We ran ωB97X-D3(BJ) on the gas-phase addition pathway from OsO₄ + HBr to OsO₃(OH)Br and found that its Os Hirshfeld charge (product) is 0.89 e.